First-principles data

formula  space group  case  functional  result
Na₄GaCl₅  No. 12  +2% biaxial strain parallel to (001), zero out-of-plane strain  HSE06  mean distance to the nearest neighbour 2.856 Å; shortest distance from Cl to its first shell of neighbours 2.823 Å; longest distance from Cl to its first shell of neighbours 3.043 Å
Ba₂ReNiO₆  No. 225  in the Ba₂UNiO₆ lattice  PBEsol  mean distance to the nearest neighbour 2.150 Å; mean distance from the Re site to its 6 nearest neighbours 1.923 Å